DFT results

| Compound | Symmetry | Theory | Remark | Result |
|---|---|---|---|---|
| kesterite Ag<sub>2</sub>ZnSiSe<sub>4</sub> | - | a search for surface states (r²SCAN) | a learned potential puts a cut that couldn't be used 0.12 J/m² lower | calculated in-gap extent of unoccupied surface states below the bulk CBM 0.00 eV; calculated extent of occupied surface states into the band gap 0.00 eV |
| Ga<sub>2</sub>GeTe | #122 | a search for surface states (r²SCAN) | may differ on a face or cut of like energy | calculated in-gap extent of unoccupied surface states below the bulk CBM 0.00 eV; calculated extent of occupied surface states into the band gap 0.00 eV; calculated total extent of surface states into the band gap 0.00 eV |
| AgIn<sub>2</sub>SbTe<sub>2</sub> | #119 | a search for surface states (r²SCAN) | a narrow gap among heavy atoms, without spin-orbit coupling | calculated in-gap extent of unoccupied surface states below the bulk CBM 0.00 eV; calculated extent of occupied surface states into the band gap 0.00 eV; calculated total extent of surface states into the band gap 0.00 eV |
| Ca<sub>2</sub>P<sub>2</sub>Se<sub>6</sub> | #14 | a search for surface states (r²SCAN+rVV10) | may differ on a face or cut of like energy | calculated in-gap extent of unoccupied surface states below the bulk CBM 0.00 eV; calculated extent of occupied surface states into the band gap 0.02 eV; calculated total extent of surface states into the band gap 0.02 eV |
| monoclinic HfO<sub>2</sub> | - | a search for surface states (r²SCAN) | - | calculated in-gap extent of unoccupied surface states below the bulk CBM 0.00 eV; calculated extent of occupied surface states into the band gap 0.40 eV; calculated total extent of surface states into the band gap 0.40 eV |
| BaAgTeF | P4/nmm | a search for surface states (r²SCAN+rVV10) | - | calculated in-gap extent of unoccupied surface states below the bulk CBM 0.00 eV; calculated extent of occupied surface states into the band gap 0.32 eV; calculated total extent of surface states into the band gap 0.32 eV |
| InSiS<sub>3</sub> | #162 | a search for surface states (r²SCAN+rVV10) | - | calculated in-gap extent of unoccupied surface states below the bulk CBM 0.00 eV; calculated extent of occupied surface states into the band gap 0.00 eV; calculated total extent of surface states into the band gap 0.00 eV |
| Ga<sub>2</sub>SnTe (gallium tin telluride) | #122 | a search for surface states (r²SCAN) | may differ on a face or cut of like energy; a narrow gap among heavy atoms, without spin-orbit coupling | calculated in-gap extent of unoccupied surface states below the bulk CBM 0.00 eV; calculated extent of occupied surface states into the band gap 0.00 eV; calculated total extent of surface states into the band gap 0.00 eV |